Calculated properties

orthorhombic K2PtSb2 [#63] by r²SCAN+rVV10 => density 5.03 g/cm³, cohesive energy 3.13 eV/atom, states at Fermi level 0.478 per eV per atom
rhombohedral Na2Ag2Sn [#166] by DFT (PBEsol) => density 6.02 g/cm³, states at Fermi level 0.25 per eV per atom